| Compound | Space group | Method | Remark | Mixing energy relative to Tl₂CS₃ and Tl₂CSe₃ in the C2/c structure [meV/atom] |
|---|---|---|---|---|
| CSSe₂Tl₂ | Cc | HSE06 | doubtful: it includes the strain energy of another functional's geometry | -4.443 |